Relaxed structures from a DFT study of Mn on B's site in free-standing monolayer h-BN

They can include metastable forms and reference structures, such as a clean host or a free molecule. Learned potentials proposed many of the starting structures, and made any amorphous part.

A slab (B80MnN81, net moment 4 μB), relaxed in HSE06:
162
Lattice="22.4557 0 0 -11.2278 19.4472 0 0 0 16" pbc="T T F"
N 2.493 10.081 7.028
N 4.99 10.083 7.033
B 1.244 10.801 7.03
B 3.741 10.802 7.02
N 1.243 12.242 7.009
N 3.739 12.242 7.013
B -0.005 12.963 7.024
B 2.491 12.962 7.009
N -0.005 14.404 7.022
N 2.49 14.403 7.017
B 1.243 15.124 7.022
N 1.243 16.565 7.039
B 9.982 0.001 7.094
B 12.475 0 7.099
N 9.984 1.442 7.104
N 12.479 1.441 7.123
B 8.738 2.163 7.128
B 11.233 2.162 7.113
N 8.738 3.604 7.121
N 11.233 3.603 7.122
B 7.491 4.325 7.137
B 9.986 4.324 7.114
N 4.995 5.765 7.147
N 7.49 5.765 7.107
N 9.985 5.765 7.111
B 3.748 6.487 7.142
B 6.242 6.485 7.103
B 8.738 6.485 7.101
B 11.233 6.485 7.133
N 1.247 7.921 7.122
N 3.745 7.925 7.077
N 6.241 7.925 7.069
N 8.737 7.926 7.097
N 11.231 7.926 7.144
B -0.002 8.64 7.117
B 2.494 8.642 7.071
B 4.992 8.644 7.055
B 7.489 8.646 7.079
B 9.984 8.647 7.131
N -2.498 10.081 7.116
N -0.003 10.08 7.064
N 7.488 10.086 7.085
B -3.745 10.803 7.134
B -1.251 10.801 7.074
B 6.238 10.803 7.06
B 8.735 10.808 7.144
N -3.747 12.244 7.123
N -1.252 12.242 7.051
N 6.235 12.242 7.077
B -2.5 12.964 7.083
B 4.987 12.962 7.051
N -2.5 14.405 7.083
N 4.984 14.401 7.08
B -3.747 15.126 7.14
B -1.252 15.125 7.052
B 3.738 15.123 7.06
N -1.251 16.566 7.061
N 3.736 16.563 7.095
B -2.497 17.287 7.106
B -0.003 17.286 7.054
B 2.491 17.285 7.077
N -2.493 18.728 7.115
N 0 18.727 7.073
N 2.492 18.726 7.111
B 7.491 0.002 7.174
B 14.966 -0.002 7.191
N 7.49 1.443 7.172
N 14.975 1.439 7.23
B 6.245 2.166 7.237
B 13.728 2.16 7.178
N 6.245 3.606 7.197
N 13.728 3.601 7.19
B 4.998 4.326 7.225
B 12.481 4.322 7.152
B 14.976 4.319 7.242
N 2.502 5.771 7.218
N 12.48 5.763 7.154
N 14.975 5.76 7.223
B 1.249 6.483 7.212
B 13.728 6.482 7.184
B 16.223 6.478 7.24
N -3.742 7.919 7.205
N -1.248 7.919 7.174
N 13.725 7.924 7.184
N 16.22 7.92 7.208
B -4.99 8.641 7.192
B -2.496 8.64 7.164
B 12.478 8.646 7.176
B 14.972 8.644 7.197
N -4.992 10.083 7.168
N 9.983 10.088 7.162
N 12.476 10.087 7.209
N 14.969 10.086 7.205
B -6.239 10.805 7.193
B 11.228 10.809 7.22
B 13.722 10.809 7.231
N -6.242 12.247 7.209
N 8.733 12.248 7.196
B -4.994 12.966 7.173
B 7.481 12.961 7.16
N -4.995 14.407 7.191
N 7.476 14.396 7.222
B 6.23 15.119 7.182
N -3.746 16.567 7.153
B -4.991 17.288 7.24
B 4.981 17.282 7.194
N -4.981 18.729 7.247
N 4.979 18.723 7.245
B 16.224 2.156 7.334
N 3.755 3.609 7.348
N 16.222 3.597 7.321
B 2.511 4.339 7.35
N -2.494 5.757 7.327
N 0.002 5.762 7.304
N 17.47 5.754 7.293
B -3.741 6.478 7.274
B -1.247 6.479 7.267
N 11.226 12.249 7.298
N 13.718 12.251 7.285
B -7.489 12.969 7.275
B 9.979 12.971 7.307
N -7.49 14.409 7.333
B -6.241 15.128 7.283
N -6.239 16.569 7.325
N 6.222 16.557 7.258
B 5.011 0.006 7.37
N 5.002 1.447 7.359
B 17.473 4.312 7.365
B 12.47 12.974 7.351
N 9.975 14.406 7.438
B 8.715 15.11 7.393
B 6.218 19.439 7.411
N 17.467 1.435 7.46
B 3.759 2.171 7.47
N 1.271 3.634 7.507
N 18.718 3.589 7.486
B -2.495 4.32 7.461
B 0.005 4.329 7.468
N 12.467 14.414 7.476
B 13.72 15.126 7.462
B -7.48 17.288 7.482
B 7.458 17.269 7.463
N -7.451 18.732 7.523
B 18.722 2.144 7.6
N -1.247 3.608 7.577
B 11.217 15.137 7.586
N 8.695 16.531 7.55
N -8.73 16.562 7.583
N 7.44 18.71 7.559
N 2.526 1.461 7.721
B 2.563 0.009 7.792
B 1.289 2.225 7.79
N 19.958 1.421 7.86
B -1.25 2.186 7.862
N 11.207 16.567 7.851
B 9.892 17.237 7.939
B -9.966 17.268 7.858
B 8.653 19.393 7.944
N 0.049 1.619 8.144
N -9.815 18.68 8.134
N 9.732 18.576 8.381
Mn 0.032 0.019 8.991

A slab (B80MnN81, charge +2, net moment 2 μB), relaxed in HSE06:
162
Lattice="22.4557 0 0 -11.2278 19.4472 0 0 0 16" pbc="T T F"
B 9.983 0 7.193
B 12.473 0 7.201
N 9.98 1.441 7.194
N 12.476 1.441 7.203
B 8.733 2.161 7.219
B 11.228 2.163 7.192
B 13.723 2.161 7.236
N 8.734 3.602 7.214
N 11.228 3.601 7.191
N 13.722 3.602 7.23
B 7.487 4.324 7.242
B 9.982 4.321 7.196
B 12.474 4.321 7.204
N 7.486 5.762 7.225
N 9.981 5.762 7.196
N 12.475 5.762 7.203
N 14.97 5.762 7.243
B 6.241 6.482 7.24
B 8.732 6.481 7.206
B 11.228 6.484 7.199
B 13.724 6.482 7.218
N 3.744 7.923 7.245
N 6.238 7.923 7.222
N 8.733 7.922 7.209
N 11.228 7.923 7.209
N 13.723 7.922 7.218
N 16.217 7.923 7.234
B -4.99 8.643 7.232
B -2.497 8.643 7.243
B 0 8.646 7.248
B 2.497 8.643 7.238
B 4.99 8.643 7.224
B 7.485 8.644 7.217
B 9.982 8.642 7.218
B 12.474 8.641 7.221
B 14.97 8.644 7.224
N -4.99 10.083 7.217
N -2.495 10.084 7.21
N 0 10.083 7.209
N 2.495 10.084 7.209
N 4.99 10.083 7.215
N 7.486 10.083 7.229
N 9.981 10.082 7.245
N 12.475 10.082 7.246
N 14.97 10.083 7.231
B -3.743 10.805 7.207
B -1.246 10.803 7.198
B 1.246 10.803 7.198
B 3.743 10.805 7.208
B 6.239 10.802 7.229
B 16.217 10.802 7.228
N -6.238 12.243 7.244
N -3.743 12.244 7.202
N -1.248 12.244 7.182
N 1.248 12.244 7.184
N 3.743 12.244 7.208
B -4.988 12.963 7.23
B -2.497 12.964 7.189
B 0 12.966 7.177
B 2.497 12.964 7.195
B 4.989 12.963 7.239
N -2.495 14.405 7.191
N 0 14.405 7.173
N 2.496 14.405 7.2
B -3.742 15.126 7.226
B -1.246 15.125 7.179
B 1.246 15.125 7.184
B 3.742 15.126 7.239
N -3.743 16.566 7.241
N -1.248 16.566 7.182
N 1.248 16.566 7.188
B -2.495 17.286 7.209
B 0 17.288 7.181
B 2.495 17.286 7.222
N -2.494 18.727 7.214
N 0 18.727 7.184
N 2.494 18.727 7.229
B 7.49 0.003 7.264
B 14.965 0.003 7.286
N 7.486 1.441 7.264
N 14.97 1.442 7.287
B 6.244 2.163 7.326
N 6.24 3.603 7.3
N 16.216 3.603 7.325
B 4.996 4.324 7.337
B 14.968 4.324 7.262
N 4.992 5.762 7.284
N 17.464 5.762 7.304
B -3.747 6.488 7.305
B -1.249 6.487 7.342
B 1.249 6.487 7.336
B 3.747 6.488 7.29
B 16.215 6.482 7.257
N -3.744 7.923 7.255
N -1.248 7.923 7.272
N 1.248 7.923 7.268
B 8.732 10.801 7.255
B 11.228 10.802 7.27
B 13.724 10.801 7.255
N 6.238 12.243 7.251
N 8.733 12.242 7.302
N 11.228 12.242 7.328
N 13.723 12.242 7.298
B -7.484 12.959 7.293
B 7.484 12.959 7.301
N -7.483 14.4 7.347
N -4.99 14.405 7.252
N 4.99 14.405 7.266
B -6.235 15.121 7.322
B 6.235 15.121 7.338
N 3.743 16.567 7.258
B -4.984 17.285 7.311
B 4.984 17.285 7.333
N -4.985 18.727 7.327
B 5.009 0.003 7.433
N 4.994 1.443 7.431
B 16.211 2.163 7.353
N 3.747 3.603 7.44
B 2.509 4.336 7.449
B 17.46 4.325 7.36
N -2.498 5.767 7.364
N 0 5.765 7.395
N 2.498 5.767 7.351
B 9.981 12.957 7.359
B 12.474 12.957 7.356
N 7.483 14.4 7.36
N -6.235 16.564 7.373
N 6.235 16.564 7.393
N 4.985 18.728 7.352
B 17.446 0.004 7.459
N 17.461 1.443 7.457
B 3.758 2.17 7.524
B 18.698 2.17 7.547
N 18.709 3.603 7.462
B 0 4.34 7.522
B 19.947 4.336 7.465
N 9.981 14.4 7.459
N 12.475 14.4 7.454
B 8.726 15.106 7.462
B 11.228 15.107 7.542
B 13.73 15.106 7.451
B -7.47 17.278 7.505
B 7.47 17.277 7.525
N -1.256 3.621 7.582
N 1.256 3.621 7.573
N -8.72 16.549 7.567
N 8.72 16.549 7.582
N -7.464 18.724 7.559
N 7.464 18.724 7.582
N 2.506 1.446 7.723
N 19.95 1.447 7.741
N 11.228 16.554 7.734
B 2.557 0.006 7.77
B 19.9 0.006 7.788
B 1.284 2.21 7.778
B 21.173 2.21 7.787
B 9.956 17.23 7.785
B 12.501 17.231 7.777
N 0.002 1.585 8.077
N -9.854 18.655 8.068
N 9.857 18.655 8.079
Mn 0.004 -0.001 8.827

A slab (B80MnN81, charge -1, net moment 5 μB), relaxed in r2SCAN+rVV10:
162
Lattice="22.4948 0 0 -11.2474 19.4811 0 0 0 16" pbc="T T F"
B 9.996 -0.001 6.907
B 12.499 0 6.913
N 9.996 1.443 6.921
N 12.499 1.443 6.927
B 11.248 2.163 6.922
N 11.248 3.607 6.93
B 9.995 4.327 6.939
B 12.5 4.327 6.945
N 9.997 5.772 6.933
N 12.498 5.772 6.939
B 8.745 6.492 6.938
B 11.247 6.494 6.932
N 3.749 7.937 6.946
N 6.247 7.935 6.925
N 8.747 7.937 6.927
N 11.247 7.938 6.936
N 13.747 7.937 6.94
B 0 8.656 6.95
B 2.498 8.656 6.933
B 4.997 8.657 6.917
B 7.497 8.659 6.921
B 9.997 8.661 6.939
B 12.498 8.661 6.945
B 14.998 8.659 6.944
N -4.999 10.101 6.927
N -2.499 10.101 6.91
N 0 10.101 6.894
N 2.499 10.101 6.888
N 4.999 10.101 6.893
N 7.499 10.103 6.923
N 14.996 10.103 6.948
B -6.249 10.824 6.943
B -3.749 10.823 6.911
B -1.25 10.822 6.887
B 1.25 10.822 6.878
B 3.749 10.823 6.884
B 6.249 10.825 6.913
N -3.749 12.266 6.902
N -1.25 12.266 6.863
N 1.25 12.266 6.857
N 3.75 12.266 6.879
N 6.249 12.266 6.935
B -5 12.989 6.939
B -2.5 12.988 6.881
B 0 12.987 6.855
B 2.501 12.988 6.868
B 5.001 12.99 6.918
N -2.499 14.43 6.883
N 0 14.431 6.852
N 2.5 14.431 6.875
B -3.751 15.153 6.929
B -1.251 15.153 6.867
B 1.251 15.153 6.865
B 3.752 15.154 6.923
N -3.749 16.595 6.948
N -1.25 16.595 6.873
N 1.25 16.595 6.874
B -2.502 17.317 6.913
B 0 17.317 6.874
B 2.503 17.317 6.918
N -2.5 18.76 6.928
N 0 18.76 6.885
N 2.5 18.76 6.939
B 7.494 -0.001 7.006
B 15 -0.001 7.024
N 7.493 1.443 7.023
N 15.002 1.443 7.045
B 8.741 2.162 6.965
B 13.754 2.162 6.979
N 8.745 3.607 6.963
N 13.75 3.607 6.977
B 7.491 4.325 7.002
B 15.004 4.325 7.025
N 4.996 5.768 7.034
N 7.496 5.77 6.964
N 14.999 5.77 6.987
B 3.746 6.491 7.025
B 6.243 6.489 6.97
B 13.75 6.492 6.951
B 16.252 6.489 7.002
N -3.749 7.937 6.982
N -1.25 7.938 6.987
N 1.249 7.937 6.974
N 16.247 7.935 6.958
B -4.997 8.657 6.953
B -2.498 8.656 6.958
N 9.998 10.104 6.967
N 12.497 10.104 6.974
B 8.749 10.83 6.969
B 11.247 10.831 7.009
B 13.746 10.83 6.985
N -6.248 12.265 6.961
N 8.75 12.27 7.03
N 13.745 12.27 7.045
B -7.499 12.991 7.031
B 7.499 12.991 7.014
N -4.998 14.43 6.962
N 4.999 14.431 6.95
N 3.749 16.595 6.951
B -5.002 17.317 7.046
B 6.235 2.16 7.127
N 6.245 3.606 7.089
N 16.249 3.606 7.121
B 4.988 4.32 7.134
N -2.502 5.778 7.13
N 2.501 5.777 7.103
N 17.498 5.769 7.072
B -3.747 6.492 7.059
B -1.249 6.492 7.087
B 1.248 6.491 7.074
N 11.247 12.269 7.098
B 10 13.001 7.135
B 12.495 13.001 7.141
N -7.495 14.426 7.097
N 7.495 14.426 7.087
B -6.25 15.154 7.057
B 6.251 15.155 7.05
N -6.244 16.592 7.119
N 6.244 16.593 7.123
B 5.002 17.317 7.054
N -4.994 18.759 7.079
N 4.994 18.759 7.097
B 16.259 2.16 7.156
B 17.506 4.32 7.169
N 0 5.778 7.15
B -6.245 19.477 7.249
N 4.996 1.443 7.278
N 17.498 1.443 7.307
N 3.748 3.605 7.288
N 18.746 3.606 7.319
B -2.499 4.335 7.292
B 0 4.336 7.348
B 2.498 4.334 7.268
N 9.999 14.432 7.286
N 12.496 14.432 7.289
B -8.743 15.15 7.26
B 8.743 15.15 7.256
B -7.493 17.313 7.319
B 7.493 17.313 7.328
B 6.245 19.477 7.27
B 3.73 2.153 7.44
N -1.262 3.638 7.443
N 1.262 3.638 7.43
B 11.247 15.174 7.442
N -8.728 16.569 7.413
N 8.728 16.569 7.417
N -7.466 18.755 7.409
N 7.466 18.754 7.426
B 18.765 2.153 7.466
N 2.511 1.448 7.751
N 19.986 1.447 7.771
B -1.241 2.223 7.838
B 1.244 2.224 7.827
N 11.248 16.583 7.752
B -9.941 17.292 7.817
B 9.941 17.291 7.824
B -8.698 19.444 7.816
B 8.699 19.442 7.833
N 0.003 1.691 8.233
N -9.778 18.633 8.221
N 9.778 18.63 8.236
Mn -11.243 19.476 9.148

A slab (B80MnN81, charge -1, net moment 5 μB), relaxed in HSE06:
162
Lattice="22.4557 0 0 -11.2278 19.4472 0 0 0 16" pbc="T T F"
N 0 10.082 6.844
B -1.248 10.802 6.835
B 1.248 10.802 6.838
N -1.248 12.244 6.813
N 1.248 12.244 6.815
B -2.497 12.965 6.837
B 0 12.965 6.81
B 2.497 12.965 6.84
N -2.497 14.406 6.847
N 0 14.406 6.815
N 2.497 14.406 6.847
B -1.249 15.127 6.841
B 1.249 15.127 6.84
N -1.248 7.921 6.935
N 1.248 7.921 6.941
B -2.494 8.639 6.915
B 0 8.638 6.902
B 2.495 8.639 6.927
N -4.991 10.083 6.929
N -2.496 10.082 6.862
N 2.496 10.082 6.871
N 4.991 10.083 6.946
B -3.744 10.803 6.881
B 3.744 10.803 6.893
N -3.744 12.244 6.865
N 3.744 12.244 6.873
B -4.993 12.967 6.924
B 4.993 12.967 6.932
N -4.992 14.406 6.946
N 4.992 14.406 6.948
B -3.747 15.128 6.911
B 3.747 15.128 6.909
N -1.248 16.567 6.877
N 1.248 16.567 6.874
N 3.744 16.567 6.947
B -2.498 17.287 6.937
B 0 17.287 6.896
B 2.498 17.287 6.93
N 0 18.727 6.948
B 9.979 0 6.992
B 12.477 0 6.987
N 9.979 1.44 7.041
N 12.477 1.44 7.036
B -1.246 6.477 7.043
N -3.743 7.922 6.964
N 3.743 7.922 6.982
N 6.237 7.921 7.039
N 16.219 7.921 7.02
B -4.989 8.641 6.968
B 4.989 8.642 6.987
B 14.972 8.644 7.038
N 7.486 10.085 7.039
N 14.97 10.085 7.026
B -6.239 10.805 6.974
B 6.238 10.805 6.989
N -6.239 12.244 6.975
N 6.238 12.244 6.986
N -3.744 16.567 6.954
N -2.495 18.727 6.992
N 2.495 18.727 6.982
B 7.482 -0.001 7.081
B 14.974 -0.001 7.067
N 7.481 1.44 7.131
N 14.975 1.44 7.115
B 8.727 2.158 7.093
B 11.228 2.159 7.05
B 13.729 2.158 7.083
N 8.731 3.6 7.11
N 11.228 3.601 7.076
N 13.725 3.6 7.103
B 7.479 4.318 7.141
B 9.978 4.32 7.09
B 12.477 4.32 7.088
B 14.977 4.318 7.129
N -2.497 5.765 7.098
N 0 5.764 7.112
N 2.497 5.765 7.113
N 4.988 5.758 7.124
N 7.484 5.761 7.11
N 9.98 5.762 7.09
N 12.476 5.762 7.089
N 14.972 5.761 7.098
N 17.468 5.758 7.102
B -3.74 6.479 7.051
B 1.247 6.477 7.051
B 3.74 6.479 7.07
B 6.233 6.478 7.09
B 8.73 6.481 7.09
B 11.228 6.482 7.087
B 13.726 6.481 7.085
B 16.223 6.478 7.072
N 8.732 7.923 7.077
N 11.228 7.924 7.09
N 13.724 7.923 7.072
B 7.484 8.644 7.051
B 9.98 8.646 7.09
B 12.476 8.646 7.088
N 9.98 10.086 7.109
N 12.475 10.086 7.106
B 8.734 10.81 7.089
B 11.228 10.811 7.138
B 13.722 10.81 7.082
N 8.734 12.248 7.124
N 13.721 12.248 7.118
B -7.486 12.968 7.066
B 7.486 12.968 7.074
N -7.483 14.402 7.116
N 7.483 14.401 7.118
B -6.241 15.129 7.06
B 6.241 15.129 7.059
N -6.235 16.565 7.131
N 6.235 16.564 7.123
B -4.994 17.288 7.067
B 4.995 17.287 7.057
N -4.985 18.727 7.128
N 4.986 18.727 7.112
B 6.225 2.156 7.229
B 16.231 2.156 7.21
N 6.236 3.6 7.208
N 16.22 3.6 7.189
B 4.98 4.313 7.224
B 17.476 4.313 7.203
N 11.228 12.247 7.202
B 9.983 12.978 7.221
B 12.473 12.978 7.219
N 17.469 1.44 7.33
N 3.741 3.599 7.344
N 18.715 3.598 7.324
B -2.493 4.325 7.273
B 0 4.325 7.325
B 2.494 4.326 7.287
N 9.981 14.408 7.341
N 12.474 14.408 7.341
B -8.728 15.125 7.291
B 8.728 15.124 7.29
B -7.481 17.284 7.342
B 7.481 17.284 7.333
B -6.234 19.444 7.3
B 6.235 19.444 7.283
N 4.987 1.44 7.35
N -1.259 3.63 7.421
N 1.259 3.63 7.428
N -8.713 16.541 7.438
N 8.713 16.542 7.432
N -7.454 18.722 7.442
N 7.454 18.722 7.428
B 3.721 2.149 7.496
B 18.734 2.149 7.478
B 11.228 15.15 7.491
N 2.502 1.445 7.792
N 19.952 1.446 7.78
B -1.239 2.225 7.843
B 1.237 2.225 7.85
N 11.227 16.557 7.789
B 9.92 17.263 7.849
B 8.682 19.408 7.845
B -9.921 17.262 7.854
B -8.683 19.408 7.857
N -0.002 1.706 8.267
N -9.753 18.595 8.274
N 9.751 18.596 8.265
Mn -0.003 0.002 9.19

A slab (B80MnN81, charge -2, net moment 6 μB), relaxed in r2SCAN+rVV10:
162
Lattice="22.4948 0 0 -11.2474 19.4811 0 0 0 16" pbc="T T F"
N -2.499 10.101 6.835
N 0 10.101 6.816
N 2.499 10.101 6.828
B -3.749 10.822 6.847
B -1.25 10.821 6.81
B 1.25 10.821 6.807
B 3.75 10.822 6.839
N -3.749 12.266 6.831
N -1.25 12.266 6.787
N 1.25 12.266 6.785
N 3.75 12.266 6.826
B -2.501 12.988 6.808
B 0 12.987 6.784
B 2.501 12.988 6.806
N -2.5 14.431 6.813
N 0 14.431 6.786
N 2.5 14.431 6.813
B -1.251 15.153 6.807
B 1.251 15.153 6.807
N -1.25 16.595 6.828
N 1.25 16.595 6.831
B 0 17.317 6.843
B 9.995 -0.001 6.907
B 12.5 -0.001 6.912
N 9.996 1.442 6.936
N 12.499 1.442 6.942
B 11.247 2.162 6.945
N -3.749 7.937 6.924
N -1.25 7.937 6.906
N 1.25 7.937 6.901
N 3.749 7.937 6.911
N 6.247 7.936 6.93
N 16.248 7.936 6.946
B -4.997 8.656 6.916
B -2.498 8.654 6.886
B 0 8.654 6.872
B 2.498 8.654 6.878
B 4.997 8.656 6.902
B 7.497 8.659 6.936
B 14.998 8.659 6.949
N -4.999 10.101 6.88
N 4.999 10.101 6.869
N 7.499 10.103 6.93
N 14.996 10.103 6.94
B -6.249 10.825 6.911
B 6.249 10.825 6.901
N -6.248 12.266 6.915
N 6.249 12.266 6.909
B -5.001 12.991 6.879
B 5.002 12.991 6.875
N -4.999 14.431 6.897
N 4.999 14.431 6.897
B -3.753 15.154 6.867
B 3.753 15.154 6.869
N -3.749 16.595 6.896
N 3.749 16.595 6.901
B -2.503 17.317 6.877
B 2.503 17.317 6.882
N -2.499 18.759 6.912
N 0 18.759 6.875
N 2.5 18.759 6.919
B 7.492 -0.002 6.992
B 15.003 -0.002 7.003
N 7.494 1.442 7.023
N 15.001 1.442 7.037
B 8.74 2.161 6.982
B 13.754 2.161 6.993
N 8.746 3.606 6.987
N 11.248 3.607 6.958
N 13.749 3.606 7
B 7.49 4.324 7.022
B 9.995 4.327 6.969
B 12.5 4.326 6.976
B 15.005 4.324 7.037
N 2.501 5.776 7.047
N 4.996 5.769 7.023
N 7.496 5.771 6.985
N 9.997 5.772 6.963
N 12.498 5.772 6.97
N 14.999 5.771 7.002
N 17.499 5.769 7.04
B -3.745 6.489 7.006
B -1.248 6.488 7.008
B 1.248 6.487 7.003
B 3.745 6.489 6.993
B 6.242 6.488 6.979
B 8.744 6.492 6.965
B 11.247 6.493 6.965
B 13.75 6.492 6.977
B 16.253 6.488 6.996
N 8.747 7.937 6.95
N 11.247 7.938 6.964
N 13.748 7.937 6.962
B 9.997 8.662 6.966
B 12.498 8.662 6.971
N 9.998 10.104 6.986
N 12.497 10.104 6.991
B 8.749 10.831 6.979
B 11.247 10.832 7.023
B 13.746 10.831 6.985
N 8.749 12.27 7.022
N 13.746 12.27 7.027
B -7.5 12.994 6.995
B 7.5 12.994 6.991
N -7.495 14.427 7.045
N 7.496 14.428 7.044
B -6.253 15.157 6.998
B 6.253 15.157 6.999
B -5.005 17.318 6.996
B 5.005 17.318 7.004
N -4.995 18.758 7.042
B 6.233 2.158 7.12
B 16.262 2.158 7.135
N 6.246 3.606 7.092
N 16.249 3.606 7.109
B 4.986 4.318 7.12
B 17.509 4.319 7.136
N -2.5 5.776 7.057
N 0 5.776 7.065
N 11.247 12.269 7.093
B 10 13.004 7.12
B 12.495 13.004 7.122
N -6.245 16.593 7.056
N 6.246 16.593 7.062
N 4.995 18.758 7.053
N 4.996 1.442 7.241
N 3.747 3.606 7.243
B -2.493 4.328 7.218
B 2.494 4.328 7.209
N 9.998 14.433 7.244
N 12.497 14.433 7.244
B -8.746 15.158 7.206
B 8.746 15.158 7.207
B -6.252 19.476 7.205
B 6.252 19.476 7.216
N 17.499 1.442 7.256
N -1.259 3.631 7.348
N 1.259 3.631 7.344
N 18.748 3.606 7.257
B 0 4.327 7.259
N -8.732 16.575 7.338
N 8.732 16.575 7.343
B -7.499 17.317 7.251
B 7.5 17.317 7.257
N -7.473 18.755 7.338
N 7.473 18.755 7.347
B 3.725 2.15 7.39
B 18.771 2.15 7.402
B 11.248 15.181 7.391
N 2.508 1.447 7.669
N 19.988 1.447 7.678
B -1.229 2.205 7.738
B 1.231 2.205 7.733
N 11.248 16.585 7.671
B -9.952 17.313 7.73
B 9.953 17.312 7.735
B -8.722 19.444 7.729
B 8.723 19.443 7.738
N 0.001 1.653 8.114
N -9.814 18.654 8.109
N 9.815 18.652 8.117
Mn 0.004 -0.001 9.216

A slab (B80MnN81, charge -2, net moment 6 μB), relaxed in HSE06:
162
Lattice="22.4557 0 0 -11.2278 19.4472 0 0 0 16" pbc="T T F"
N -1.248 12.244 6.832
N 1.248 12.244 6.829
B 0 12.965 6.826
N 0 14.406 6.828
B 1.249 15.127 6.85
B -2.495 8.64 6.939
B 0 8.639 6.923
B 2.495 8.64 6.93
N -4.991 10.083 6.933
N -2.496 10.083 6.885
N 0 10.082 6.864
N 2.495 10.083 6.88
N 4.991 10.083 6.927
B -3.744 10.803 6.896
B -1.248 10.802 6.857
B 1.248 10.802 6.855
B 3.744 10.803 6.892
N -3.744 12.244 6.878
N 3.744 12.245 6.878
B -4.993 12.967 6.923
B -2.497 12.965 6.853
B 2.497 12.965 6.851
B 4.993 12.967 6.929
N -4.991 14.406 6.939
N -2.496 14.406 6.857
N 2.496 14.406 6.856
N 4.991 14.406 6.949
B -3.746 15.128 6.909
B -1.249 15.127 6.851
B 3.747 15.128 6.915
N -3.743 16.567 6.94
N -1.248 16.567 6.876
N 1.249 16.567 6.877
N 3.744 16.567 6.949
B -2.498 17.288 6.923
B 0 17.288 6.892
B 2.499 17.288 6.93
N 0 18.728 6.932
B 7.482 0 7.041
B 9.979 0.001 6.962
B 12.477 0.001 6.969
N 9.979 1.441 6.998
N 12.477 1.441 7.007
B 8.727 2.159 7.043
B 11.228 2.16 7.01
N 11.228 3.601 7.031
B 9.979 4.32 7.043
B 12.477 4.32 7.047
N 9.98 5.762 7.045
N 12.476 5.762 7.045
B 3.741 6.479 7.048
B 6.234 6.478 7.045
B 8.731 6.481 7.045
B 11.228 6.482 7.044
B 13.725 6.481 7.046
N -3.743 7.923 6.981
N -1.248 7.922 6.959
N 1.247 7.922 6.954
N 3.743 7.922 6.967
N 6.237 7.921 6.997
N 8.732 7.923 7.032
N 11.228 7.924 7.046
N 13.723 7.923 7.03
N 16.219 7.921 7.007
B -4.99 8.641 6.972
B 4.99 8.641 6.961
B 7.485 8.643 7.007
B 9.98 8.645 7.046
B 12.475 8.645 7.044
B 14.971 8.643 7.01
N 7.486 10.085 6.998
N 14.969 10.085 6.997
B -6.239 10.805 6.962
B 6.239 10.805 6.962
B 8.735 10.81 7.047
B 13.721 10.81 7.044
N -6.238 12.244 6.961
N 6.238 12.244 6.967
B -7.487 12.968 7.041
B 7.487 12.968 7.049
B -6.241 15.129 7.039
B -4.995 17.288 7.039
N -2.495 18.728 6.963
N 2.496 18.728 6.975
B 14.974 0 7.06
N 7.481 1.44 7.08
N 14.975 1.44 7.102
B 13.729 2.159 7.058
N 8.731 3.601 7.058
N 13.725 3.6 7.07
B 7.48 4.318 7.09
B 14.976 4.318 7.105
N -2.497 5.766 7.118
N 0 5.766 7.126
N 2.497 5.766 7.102
N 4.987 5.758 7.084
N 7.483 5.761 7.061
N 14.972 5.761 7.07
N 17.468 5.758 7.105
B -3.741 6.48 7.066
B -1.247 6.478 7.065
B 1.246 6.478 7.057
B 16.222 6.478 7.059
N 9.981 10.086 7.062
N 12.475 10.086 7.061
B 11.228 10.81 7.092
N 8.735 12.249 7.086
N 13.721 12.249 7.081
N -7.483 14.402 7.088
N 7.483 14.402 7.103
B 6.241 15.129 7.055
N -6.235 16.565 7.101
N 6.235 16.564 7.122
B 4.995 17.288 7.057
N -4.986 18.727 7.088
N 4.986 18.727 7.11
B 6.225 2.157 7.178
B 16.23 2.157 7.203
N 6.235 3.6 7.156
N 16.22 3.6 7.179
B 4.98 4.313 7.181
B 17.475 4.313 7.205
N 11.228 12.247 7.158
B 9.983 12.978 7.183
B 12.473 12.978 7.18
N 4.987 1.44 7.303
N 17.469 1.44 7.33
N 3.741 3.598 7.308
N 18.715 3.599 7.333
B -2.494 4.326 7.287
B 0 4.326 7.331
B 2.494 4.326 7.269
N 9.982 14.408 7.31
N 12.474 14.408 7.305
B -8.729 15.124 7.258
B 8.729 15.124 7.271
B -7.482 17.284 7.308
B 7.481 17.284 7.329
B -6.235 19.444 7.257
B 6.234 19.444 7.283
N -1.259 3.631 7.43
N 1.259 3.63 7.419
N -8.713 16.541 7.404
N 8.714 16.541 7.42
N -7.454 18.722 7.403
N 7.454 18.722 7.428
B 3.722 2.148 7.458
B 18.734 2.149 7.483
B 11.228 15.15 7.46
N 2.504 1.444 7.762
N 19.953 1.444 7.782
B -1.238 2.223 7.843
B 1.24 2.223 7.833
N 11.229 16.556 7.764
B -9.92 17.262 7.825
B 9.922 17.261 7.835
B -8.681 19.407 7.824
B 8.683 19.407 7.843
N -9.75 18.594 8.244
N 0.003 1.702 8.255
N 9.754 18.593 8.257
Mn -11.222 19.444 9.174
